Calculated properties

Q: What does HSE06 hybrid DFT give for CoRh2Au in I-4m2?
A: The bulk modulus K is 171 GPa.

Task: estimate the DFT (PBEsol) result for NbRh<sub>5</sub> in Cmmm.
Answer: bulk modulus K 281 GPa

Q: What does SevenNet-l3i5 (machine-learned potential) give for Ga<sub>2</sub>HfNi<sub>4</sub>Y in P-6m2?
A: The bulk modulus K is 131 GPa.

Q: What does HSE06 hybrid DFT give for Al<sub>2</sub>CuSc<sub>3</sub> in P4/mmm?
A: The bulk modulus K is 83 GPa.

Task: estimate the PET-MAD-S 1.6 (machine-learned potential) result for CGe<sub>2</sub>Si<sub>4</sub>Sn in Pm.
Answer: bulk modulus K 83 GPa

Q: What does PET-OMat-S (machine-learned potential) give for Cl<sub>6</sub>GeKTl in F-43m?
A: The bulk modulus K is 11 GPa.

Task: estimate the MACE-MPA-0 (machine-learned potential) result for Al<sub>2</sub>CO in I-42d.
Answer: bulk modulus K 155 GPa

Q: What does HSEsol give for AsCdCu in P6<sub>3</sub>mc?
A: The bulk modulus K is 71 GPa.